Computed values

SrMnO(BO3) [Pnma], (001) slab, terminated by B over 2 O, from the bulk band edges by HSE06 -> ionization energy 6.14 eV
Ca2FeSbO6 [P21/c], (001) surface, ending in Ca2O2 over 2 O, from the bulk band edges by r2SCAN+U -> ionization energy 4.42 eV
AgPtAsS2 [Cmc21], (100) slab, terminated by AgPtAsS2 over AgPtAsS2, from the bulk band edges by r2SCAN -> ionization energy 5.53 eV
KMo2O2(PO4)(P2O7) [C2/c], (11-1) slab, terminated by a half layer of K over O, from the bulk band edges by HSE06 -> ionization energy 5.91 eV
Na14Mn2O9 [P-3], (2-1-11) surface, ending in Na over Na and Na3Mn, from the bulk band edges by r2SCAN+U -> ionization energy 2.29 eV
ordered Ba1.5Ca0.5Si [Ibam], (011) slab, terminated by Si over Ba, from the bulk band edges by HSE06 -> ionization energy 2.87 eV
La2OSeF2 [R-3m], (10-14) slab, terminated by F over La, from the bulk band edges by r2SCAN -> ionization energy 5.28 eV
vanadium(III) oxychloride (VOCl) [Pmmn], (001) slab, terminated by Cl over V, from the bulk band edges by r2SCAN+U+rVV10 -> ionization energy 6.65 eV
InAl4Sb5 [Imm2], (010) surface, ending in AlSb over InSb, from the bulk band edges by HSE06 -> ionization energy 5.03 eV
Zr(AsO4)F [C2/m], (010) surface, ending in O over ZrAsO2F, from the bulk band edges by HSE06 -> ionization energy 10.09 eV
Ba4Ta2O9 [P63/m], (10-10) surface, ending in 2 Ba (out of Ba2Ta2) over 2 O, O, O, 2 Ta (out of Ba2Ta2) and 2 O, from the bulk band edges by HSE06 -> ionization energy 4.82 eV
Zn2InTaN4 [Pmn21], (120) slab, terminated by ZnN over In, N and ZnN, from the bulk band edges by r2SCAN -> ionization energy 5.55 eV
beta-copper tetraborate, (010) slab, terminated by O over 2 B (out of B2O4), Cu, 4 O (out of B2O4) and 2 O, from the bulk band edges by HSE06 -> ionization energy 7.66 eV
ordered inverse spinel zinc orthostannate [P4122], (001) slab, terminated by a half layer of Zn over ZnSnO4, from the bulk band edges by r2SCAN -> ionization energy 6.49 eV; vs experiment: Zn2SnO4 (Fd-3m): ionisation energy = 7.94 eV
antiperovskite Ca3SnO [Pm-3m], (100) slab, terminated by a half layer of Ca2O over CaSn, from the bulk band edges by r2SCAN (remark: The ionisation energy lies outside the usual range, so it may be wrong) -> ionization energy 1.65 eV
stannite-type copper magnesium tin sulfide, (001) slab, terminated by a half layer of Cu over 2 S, from the bulk band edges by HSE06 -> ionization energy 5.64 eV
zirconium monosulfide (ZrS) [I41md], (101) slab, terminated by a half layer of S over S and Zr, from the bulk band edges by HSE06 -> ionization energy 4.76 eV
NbS4 [C2/c], (11-1) slab, terminated by 3 S over S, from the bulk band edges by HSE06 -> ionization energy 5.14 eV
AgOF [P-1], (11-1) slab, terminated by AgOF over AgOF, from the bulk band edges by HSE06 -> ionization energy 6.21 eV
barium zirconate (BaZrO3) [I4/mcm], (001) slab, terminated by BaO over ZrO2, from the bulk band edges by r2SCAN -> ionization energy 3.97 eV
K3AuSn4 [Pmmn], (100) slab, terminated by Sn over K3AuSn2, from the bulk band edges by HSE06 -> ionization energy 3.87 eV
Ca4PdO6 [R-3c], (10-11) slab, terminated by O over 2 Ca, from the bulk band edges by r2SCAN -> ionization energy 4.07 eV
ZnSc2S4 [Fd-3m], (111) slab, terminated by a half layer of Sc over Zn, from the bulk band edges by HSE06 -> ionization energy 5.16 eV
C4H12CaO10 [P-1], (001) slab, terminated by O over H, from the bulk band edges by HSE06 -> ionization energy 7.82 eV